Simulation summary

- Ga-Zn-O in the amorphous phase (Ga:Zn at. ratio 1:1), O atom (bonded to 2 Ga and 1 Zn; 2.71 Å from the defect) at interstitial H (charge +1; as a hydroxyl; nearest metals Ga at 2.3 Å, Zn at 2.4 Å, Zn at 2.5 Å, Ga at 2.7 Å and Ga at 2.8 Å): DFT-r2SCAN (remark: such values missed their lab check; a learned potential made the glass) ¹⁷O quadrupolar coupling constant C_Q 5.21 MHz, EFG tensor asymmetry 0.38
- amorphous In-Zn oxide (In:Zn = 2:1), O atom (bonded to 3 In; to 2 In and 1 Zn without the defect; 1.90 Å from the defect) at an O vacancy (charge +2; the missing O was bonded to 3 In; nearest metals In at 2.0 Å, In at 2.0 Å, In at 2.2 Å, In at 3.4 Å and In at 3.4 Å): DFT-r2SCAN (remark: such values missed their lab check; a learned potential made the glass) ¹⁷O quadrupolar coupling constant C_Q 5.96 MHz, EFG tensor asymmetry 0.69
- Ga-Zn-O in the amorphous phase (Ga:Zn at. ratio 2:1), O atom (bonded to 2 Ga; to 2 Ga and 1 Zn without the defect; 1.60 Å from the defect) at interstitial H (charge +1; as a hydroxyl; nearest metals Ga at 2.3 Å, Ga at 2.5 Å, Ga at 2.5 Å, Ga at 2.7 Å and Zn at 2.8 Å): DFT-r2SCAN (remark: such values missed their lab check; a learned potential made the glass; includes a lasting rearrangement of the glass; the sign means little, as η is near 1) ¹⁷O quadrupolar coupling constant C_Q 3.70 MHz, EFG tensor asymmetry 0.94
- amorphous In-Ga-Zn oxide (In:Ga:Zn = 2:1:1), O atom (bonded to 3 In and 1 Zn; to 3 In and 1 Ga without the defect; 2.68 Å from the defect) at an O vacancy holding two H (charge 0; as two H on metals; the missing O was bonded to 1 In, 2 Ga and 1 Zn; nearest metals Ga at 1.7 Å, Zn at 1.8 Å, In at 2.2 Å, Ga at 3.1 Å and In at 3.7 Å): DFT-r2SCAN (remark: such values missed their lab check; a learned potential made the glass) ¹⁷O quadrupolar coupling constant C_Q 2.32 MHz, EFG tensor asymmetry 0.59
- In-Zn-O in the amorphous phase (In:Zn at. ratio 1:2), O atom (bonded to 2 In and 2 Zn; 3.70 Å from the defect) at interstitial H (charge +1; as a hydroxyl; nearest metals Zn at 2.4 Å, Zn at 2.4 Å, Zn at 2.5 Å, Zn at 2.6 Å and In at 2.8 Å): LAK on r2SCAN geometries (remark: such values missed their lab check; a learned potential made the glass) ¹⁷O quadrupolar coupling constant C_Q -3.12 MHz
- amorphous Ga2O3, O atom (bonded to 3 Ga; 3.54 Å from the defect) at an O vacancy (charge 0; the missing O was bonded to 3 Ga; nearest metals Ga at 1.6 Å, Ga at 1.7 Å, Ga at 1.8 Å, Ga at 3.2 Å and Ga at 3.4 Å): LAK on r2SCAN geometries (remark: such values missed their lab check; a learned potential made the glass) ¹⁷O quadrupolar coupling constant C_Q 5.47 MHz
- In-Ga-O in the amorphous phase (In:Ga at. ratio 2:1), O atom (bonded to 2 In and 2 Ga; 2.39 Å from the defect) at an O vacancy holding one H (charge -1; as H on metal; the missing O was bonded to 3 In and 1 Ga; nearest metals In at 1.9 Å, Ga at 2.1 Å, In at 2.1 Å, In at 2.6 Å and In at 3.3 Å): LAK on r2SCAN geometries (remark: such values missed their lab check; a learned potential made the glass; the structure isn't a minimum in HSE06; it may ionize in a larger cell; metals trap two of the electrons, and in HSE06 such forms are almost never as stable as charge +1) ¹⁷O quadrupolar coupling constant C_Q 1.70 MHz
- amorphous 2:1:2 indium-gallium-zinc oxide, O atom (bonded to 3 In and 1 Ga; 3.45 Å from the defect) at interstitial H (charge +1; as a hydroxyl; nearest metals In at 2.5 Å, In at 2.5 Å, In at 2.7 Å, Zn at 3.0 Å and In at 3.3 Å): DFT-r2SCAN (remark: such values missed their lab check; a learned potential made the glass) ¹⁷O quadrupolar coupling constant C_Q 1.31 MHz, EFG tensor asymmetry 0.71
- amorphous In-Ga oxide (In:Ga = 1:5), O atom (bonded to 4 Ga at 1.94 to 2.15 Å), defect-free, quenched sample 7: HSE06 on r2SCAN geometries (remark: such values missed their lab check; a learned potential made the glass) ¹⁷O quadrupolar coupling constant C_Q -2.61 MHz
- amorphous In-Ga-Zn oxide (In:Ga:Zn = 3:2:1), O atom (bonded to 2 In and 1 Ga; to 2 In and 2 Ga without the defect; 2.90 Å from the defect) at an O vacancy holding one H (charge +1; as H on metal; the missing O was bonded to 1 In, 2 Ga and 1 Zn; nearest metals Ga at 1.9 Å, In at 2.4 Å, Zn at 2.5 Å, Ga at 2.6 Å and Ga at 3.5 Å): DFT-r2SCAN (remark: such values missed their lab check; a learned potential made the glass) ¹⁷O quadrupolar coupling constant C_Q 1.88 MHz, EFG tensor asymmetry 0.41
- amorphous 2:1:3 indium-gallium-zinc oxide, O atom (bonded to 2 Ga and 2 Zn; 3.06 Å from the defect) at interstitial H (charge -1; as H on metal; nearest metals Ga at 1.6 Å, In at 1.9 Å, Zn at 2.7 Å, Zn at 3.0 Å and Ga at 3.2 Å): DFT-r2SCAN (remark: such values missed their lab check; a learned potential made the glass; usually not the lowest form at this charge) ¹⁷O quadrupolar coupling constant C_Q -2.70 MHz, EFG tensor asymmetry 0.84
- amorphous 2:3:1 indium-gallium-zinc oxide, O atom (bonded to 1 In and 2 Ga; 2.86 Å from the defect) at interstitial H (charge -1; as a hydroxyl; nearest metals Ga at 2.5 Å, In at 2.6 Å, In at 2.7 Å, In at 3.0 Å and In at 3.2 Å): DFT-r2SCAN (remark: such values missed their lab check; a learned potential made the glass; it may ionize in a larger cell; metals trap two of the electrons, and in HSE06 such forms are almost never as stable as charge +1) ¹⁷O quadrupolar coupling constant C_Q 5.32 MHz, EFG tensor asymmetry 0.63
- amorphous In-Zn oxide (In:Zn = 5:1), O atom (bonded to 3 In and 1 Zn; 1.63 Å from the defect) at an O vacancy holding two H (charge 0; as two H on metals; the missing O was bonded to 3 In; nearest metals In at 1.8 Å, In at 2.2 Å, In at 2.3 Å, In at 3.1 Å and In at 3.3 Å): HSE06 on r2SCAN geometries (remark: such values missed their lab check; a learned potential made the glass; includes a lasting rearrangement of the glass) ¹⁷O quadrupolar coupling constant C_Q -2.52 MHz
- In-Zn-O in the amorphous phase (In:Zn at. ratio 1:5), O atom (bonded to 1 In and 3 Zn; 3.75 Å from the defect) at an O vacancy holding one H (charge +1; as H on metal; the missing O was bonded to 1 In and 3 Zn; nearest metals Zn at 2.0 Å, Zn at 2.2 Å, In at 2.6 Å, Zn at 2.7 Å and Zn at 3.2 Å): LAK on r2SCAN geometries (remark: such values missed their lab check; a learned potential made the glass) ¹⁷O quadrupolar coupling constant C_Q -2.63 MHz
- a-InGaZnO$_4$ cooled at a rate of 3 × 10¹² K/s, O atom (bonded to 2 In and 2 Zn; 3.55 Å from the defect) at interstitial H (charge +1; as a hydroxyl; nearest metals Ga at 2.4 Å, Zn at 2.5 Å, In at 2.6 Å, In at 3.1 Å and Zn at 3.1 Å): DFT-r2SCAN (remark: such values missed their lab check; a learned potential made the glass) ¹⁷O quadrupolar coupling constant C_Q 3.96 MHz, EFG tensor asymmetry 0.41
- amorphous In-Ga oxide (In:Ga = 1:2), O atom (bonded to 1 In and 2 Ga at 1.84 to 2.05 Å), defect-free, quenched sample 6: HSE06 on r2SCAN geometries (remark: such values missed their lab check; a learned potential made the glass) ¹⁷O quadrupolar coupling constant C_Q 5.37 MHz
- amorphous In-Ga-Zn oxide (In:Ga:Zn = 1:4:1), O atom (bonded to 2 In, 1 Ga and 1 Zn; to 1 In, 1 Ga and 1 Zn without the defect; 3.81 Å from the defect) at an O vacancy holding one H (charge -1; as H on metal; the missing O was bonded to 1 In, 1 Ga and 1 Zn; nearest metals Zn at 2.2 Å, Ga at 2.2 Å, In at 2.5 Å, Ga at 2.8 Å and Zn at 3.1 Å): DFT-r2SCAN (remark: such values missed their lab check; a learned potential made the glass; it may ionize in a larger cell; metals trap two of the electrons, and in HSE06 such forms are almost never as stable as charge +1) ¹⁷O quadrupolar coupling constant C_Q -4.21 MHz, EFG tensor asymmetry 0.53
- amorphous Ga-Zn oxide (Ga:Zn = 1:5), O atom (bonded to 4 Zn; 2.55 Å from the defect) at an O vacancy with one H 2.6 Å away (charge -1; as H on metal; the missing O was bonded to 1 Ga and 2 Zn; the metals nearest to the vacant site are Zn at 1.4 Å, Zn at 1.5 Å, Zn at 1.8 Å, Ga at 2.5 Å and Zn at 2.9 Å): HSE06 on r2SCAN geometries (remark: such values missed their lab check; a learned potential made the glass; it may ionize in a larger cell; metals trap two of the electrons, and in HSE06 such forms are almost never as stable as charge +1) ¹⁷O quadrupolar coupling constant C_Q -2.52 MHz
- In-Zn-O in the amorphous phase (In:Zn at. ratio 1:3), O atom (bonded to 2 In and 2 Zn; 3.00 Å from the defect) at an O vacancy holding one H (charge +1; as H on metal; the missing O was bonded to 1 In and 3 Zn; nearest metals Zn at 2.0 Å, Zn at 2.1 Å, In at 2.4 Å, Zn at 2.8 Å and Zn at 3.4 Å): HSE06 on r2SCAN geometries (remark: such values missed their lab check; a learned potential made the glass) ¹⁷O quadrupolar coupling constant C_Q 1.49 MHz
- amorphous 1:2:1 indium-gallium-zinc oxide, O atom (bonded to 1 In, 1 Ga and 1 Zn; to 1 In, 1 Ga and 2 Zn without the defect; 2.11 Å from the defect) at an O vacancy (charge +2; the missing O was bonded to 2 In, 1 Ga and 1 Zn; nearest metals Ga at 2.1 Å, In at 2.3 Å, Zn at 2.6 Å, In at 3.1 Å and Zn at 3.3 Å): DFT-r2SCAN (remark: such values missed their lab check; a learned potential made the glass) ¹⁷O quadrupolar coupling constant C_Q 4.17 MHz, EFG tensor asymmetry 0.27
- amorphous 1:3:2 indium-gallium-zinc oxide, O atom (bonded to 2 Ga and 1 Zn; 3.40 Å from the defect) at interstitial H (charge +1; as a hydroxyl; nearest metals Zn at 2.4 Å, In at 2.5 Å, Zn at 2.6 Å, Ga at 2.8 Å and Zn at 3.5 Å): HSE06 on r2SCAN geometries (remark: such values missed their lab check; a learned potential made the glass) ¹⁷O quadrupolar coupling constant C_Q 5.48 MHz
- In-Ga-O in the amorphous phase (In:Ga at. ratio 1:1), O atom (neighbours Ga at 1.92 Å (which has 4 O), In at 2.15 Å (5 O), In at 2.25 Å (6 O), In at 2.34 Å (6 O); 3.96 Å from the defect) at an O vacancy (charge +2; the missing O was bonded to 1 In and 2 Ga; nearest metals Ga at 2.1 Å, In at 2.3 Å, Ga at 2.4 Å, Ga at 3.0 Å and In at 3.5 Å): DFT-r2SCAN (remark: such values missed their lab check; a learned potential made the glass) ¹⁷O quadrupolar coupling constant C_Q 3.84 MHz, EFG tensor asymmetry 0.35
- amorphous 1:1:4 indium-gallium-zinc oxide, O atom (bonded to 1 In, 1 Ga and 1 Zn; 3.71 Å from the defect) at interstitial H (charge -1; as a hydroxyl; nearest metals Ga at 2.5 Å, Zn at 2.6 Å, Zn at 2.6 Å, Zn at 2.9 Å and Ga at 2.9 Å): DFT-r2SCAN (remark: such values missed their lab check; a learned potential made the glass; it may ionize in a larger cell; metals trap two of the electrons, and in HSE06 such forms are almost never as stable as charge +1) ¹⁷O quadrupolar coupling constant C_Q 4.02 MHz, EFG tensor asymmetry 0.27
- In-Ga-O in the amorphous phase (In:Ga at. ratio 3:1), O atom (bonded to 3 In; 3.33 Å from the defect) at interstitial H (charge -1; as H on metal; nearest metals In at 1.8 Å, In at 2.1 Å, In at 2.8 Å, In at 2.9 Å and In at 3.5 Å): DFT-r2SCAN (remark: such values missed their lab check; a learned potential made the glass; usually not the lowest form at this charge) ¹⁷O quadrupolar coupling constant C_Q 4.83 MHz, EFG tensor asymmetry 0.66